DFT results

Formula, Space group, Case, Functional, Result, lab value
ZrNCl, R-3m, -, rev-vdW-DF2, heat of formation -2.02 eV/atom, -
yttrium beryllium boride Y2BeB3, P6/mmm, -, DFT (r2SCAN), heat of formation -0.45 eV/atom, -
VO2, Pca21, -, PBE+U, crystal density 4.56 g/cm^3, "VO2 (monoclinic, P21/c): density 4.65 g/cm³ (X-ray density)"
CsCrBr2Cl, Cc, transition: Néel, r2SCAN+rVV10 fit to orders, mean-field T_N from exchange constants fitted to magnetic orderings 428 K; θCW (fit to energies of magnetic configurations) 302 K; magnon bandwidth W from a fit to the energies of magnetic configurations 99 meV; magnon velocity from energy mapping 10.0 km s⁻¹, -